Simulation summary

At the TASK on r2SCAN+rVV10 geometries level, a shorted capacitor of polar (Pca21) Hf0.5Zr0.5O2 (001) between Ti-ended TiN(111) electrodes (8 cation planes thick, ordered alloy, rock-salt TiN strained to fit the film, abrupt single-domain model, polarization counted from cubic fluorite, with 1/2 O added and 1/2 H added for each outermost cation at its top interface, polarized away from the top interface) (remark: the same calculation in HSE06 missed its lab check; the film became distorted at an interface) shows a φ_Bn at the interface where P points from the electrode into the film of 0.97 eV, an electron barrier Φ_e at the interface with positive bound polarization charge of 0.45 eV, a depth of the valence-band maximum below the electrode Fermi level (P away from the interface) of 4.34 eV and a depth of the valence-band maximum below the electrode Fermi level (P toward the interface) of 4.86 eV.